Crystal  Symmetry  Case  Method  W–neighbour distance averaged over the 14 closest atoms [angstrom]
Nb2Mo2W2IrPt  P1  2 + 2 superlattice  r2SCAN  2.930